DFT results

Ba-Y-Ca compound BaY<sub>4</sub>Ca (P4/mmm)
functional: DFT (r2SCAN)
electronic DOS in a window of about ±0.2 eV centered on the Fermi energy: 1.911 states/eV per atom
polycrystalline shear modulus in the Voigt-Reuss-Hill approximation: 8.40 GPa
Young's modulus (Voigt–Reuss–Hill average): 22.63 GPa
stiffness matrix element C11: 45.70 GPa
stiffness matrix element C12: 6.02 GPa
stiffness matrix element C13: 21.98 GPa

LiMn<sub>2</sub>IO<sub>6</sub> (R3)
functional: PBEsol+SOC
net magnetization: 0.2 μB/atom

Mg<sub>2</sub>ZnBe<sub>3</sub>As<sub>3</sub>H<sub>3</sub> (R3)
functional: DFT (r2SCAN)
remark: doubtful: the cell and its end members may not have kept one structure
mixing energy relative to MgBeAsH and ZnBeAsH in the P3m1 structure: -0.294 meV atom⁻¹

barium diselenide (I4/mcm), cell parameters taken from CaSe<sub>2</sub>
functional: DFT-PBEsol
remark: doubtful: two programs disagree under PBEsol
calculated bandgap: 0.7 eV

Mn-Rh-Ga compound MnRh<sub>2</sub>Ga (Fm-3m), uniaxial strain ε = +1.5% along [001]
functional: MACE-MPA-0 (machine-learned potential)
V/N: 14 Å^3/atom

KLiTlSb (potassium lithium thallium antimonide) (R3m)
functional: hybrid DFT (HSE06)
remark: doubtful: it includes the strain energy of another functional's geometry
formation energy: -0.4 eV per atom

TiNb<sub>3</sub>C<sub>2</sub>P<sub>2</sub> (P3m1)
functional: PET-MAD-S 1.6 (machine-learned potential)
polycrystalline shear modulus in the Voigt-Reuss-Hill approximation: 126.2 GPa
Young's modulus (Voigt–Reuss–Hill average): 312.4 GPa
stiffness matrix element C11: 324.7 GPa
stiffness matrix element C12: 118.2 GPa
stiffness matrix element C13: 134.7 GPa
stiffness matrix element C33: 372.0 GPa

GaAlPN (Pmm2)
functional: DFT (LDA)
remark: without LO-TO splitting
ω<sub>max</sub>(Γ): 593 cm^-1

Al<sub>2</sub>B (aluminum boride) (P-3m1)
functional: MS0
formation energy: 0.0 eV per atom

Sr2Ag3In (Cm), at 3 GPa
functional: DFT (r2SCAN)
V/N: 25 Å^3/atom

Nb<sub>4</sub>CN<sub>3</sub> (Amm2)
functional: DFT (LDA)
formation energy: -1.3 eV per atom

TiVGe<sub>2</sub>Si<sub>2</sub> (F222)
functional: DFT-PBEsol
formation energy: -0.5 eV per atom

VFeRhPt (Pmmm), +0.5% uniaxial strain along [001]
functional: DFT (r2SCAN)
remark: doubtful
net magnetization: 0.4 μB/atom

Co2AlSi2 (P-3m1), +1.5% biaxial strain in the (10-10) plane
functional: DFT (r2SCAN)
remark: without LO-TO splitting
ω<sub>max</sub>(Γ): 418 cm^-1

YScIn2N4 (P2/m)
functional: PET-OMAD-S (machine-learned potential)
formation energy: -0.9 eV per atom

InGaPAs (Pmm2)
functional: DFT (LDA)
V/N: 23 Å^3/atom